{"formula": "LiNaS2", "sg": "P63/mmc", "xc": "PBE0@PBE", "calculated smallest direct gap [eV]": 2.713}
{"formula": "Mg2CdZnTe4", "sg": "P3m1", "xc": "PET-OMAD-S+D3(BJ) (machine-learned potential)", "formation energy [eV per atom]": -0.51}
{"formula": "Al2ScYO6", "sg": "R3", "xc": "DFT-LDA", "remark": "doubtful: it includes the strain energy of another functional's geometry", "formation energy [eV per atom]": -3.53}
{"formula": "Hg3Fe2Gd8Ho4", "sg": "I4/mmm", "xc": "PBE+U", "lattice constant a [Å]": 9.677, "lattice constant c [Å]": 10.01}
{"formula": "Zr2SrBaO6", "sg": "Amm2", "case": "uniaxial [001] strain of +1%, laterally clamped", "xc": "DFT-LDA", "hole mass (harmonic mean over directions) [m_e]": 1.320}
{"formula": "TiSSe", "sg": "P-3m1", "xc": "rev-vdW-DF2", "density of states within about 0.4 eV of the Fermi level [states/eV per atom]": 0.390, "energy relative to the P-6m2 order with 0% unlike pairs [meV/atom]": 0.483}
{"formula": "Ga5BN4As2", "sg": "P3m1", "xc": "PET-OMAD-S (machine-learned potential)", "volume [Å³ per atom]": 13.3}
{"formula": "Co2Ti2GeSi", "sg": "P-6", "xc": "PET-OMat-S (machine-learned potential)", "lowest optical phonon at the zone centre (negative if imaginary) [cm⁻¹]": 53.96}